Computed values

Lu2 Mo1 W1 (space group P4mm, No. 99), (100) in-plane biaxial strain of -3% by optPBE-vdW → density of states within about 0.2 eV of the Fermi level 0.834 states/eV per atom, mean Fermi velocity 3.443 10⁵ m/s
Hf6IrGa2 (space group P-62m), at 8 GPa by rMS-RPBEl → density of states within about 0.2 eV of the Fermi level 0.946 states/eV per atom
Ba2 N4 Sc1 (space group I4/mmm, No. 139), at the lattice parameters of Ba₂ScO₄ by TM → density of states within about 0.2 eV of the Fermi level 0.958 states/eV per atom
Lu1 Si2 Zr1 (space group Amm2, No. 38) by DFT-PBEsol → density of states within about 0.2 eV of the Fermi level 0.415 states/eV per atom, mean Fermi velocity 4.040 10⁵ m/s, shear modulus (Hill average) 82.08 GPa, Young's modulus (Hill average) 202.2 GPa, Poisson's ratio (Hill average) 0.232, longitudinal speed of sound in a polycrystal 5.650 km/s
Mo1 Nb2 Ru1 (space group P4/mmm, No. 123) by DFT-HSE06 → density of states within about 0.2 eV of the Fermi level 0.264 states/eV per atom, mean Fermi velocity 5.788 10⁵ m/s
Co1 Hf1 In1 Ti1 (space group P4mm, No. 99) by SOGGA → density of states within about 0.2 eV of the Fermi level 1.232 states/eV per atom, mean Fermi velocity 1.932 10⁵ m/s, spin polarisation near the Fermi level -7.61 %, largest spin moment on one atom 0.494 μB
HfZr5GaSb2 (space group Amm2) by DFT-PBEsol → density of states within about 0.2 eV of the Fermi level 0.344 states/eV per atom
CoWAs2 (space group P63/mmc), on the lattice of CoWP2 by DFT (LDA) → density of states within about 0.2 eV of the Fermi level 0.417 states/eV per atom
PtAu2AgIn2 (space group R3m) by r²SCAN+rVV10 → density of states within about 0.2 eV of the Fermi level 0.367 states/eV per atom
cubic perovskite BaNbO3 (space group Pm-3m), -0.5% biaxial strain in the (111) plane by DFT-PBEsol → density of states within about 0.2 eV of the Fermi level 0.244 states/eV per atom, energy relative to the unstrained cell 0.685 meV/atom, mean in-plane stress, positive in tension -1.514 GPa
HfTiP (space group P-62m), -1% uniaxial strain along [11-20] by PBEsol+SOC → density of states within about 0.2 eV of the Fermi level 0.864 states/eV per atom
AcAgSeO6 (space group P312) by DFT-PBEsol → density of states within about 0.2 eV of the Fermi level 0.878 states/eV per atom